Simulation summary

compound	space group	method	result
IrAgK$_{2}$Cl$_{6}$	R$\bar{3}$	r2SCAN+rVV10	electron density of states mass 1.5 m_e; effective density of conduction states at 300 K 4.4e+19 per cm³; distance to the next conduction band 1.41 eV; hole mass 2.7 m_e; hole density of states mass 5.1 m_e; effective density of valence states at 300 K 2.9e+20 per cm³
Fe$_{6}$MgGe$_{6}$	P6/mmm	DFT-r2SCAN	bulk modulus 127 GPa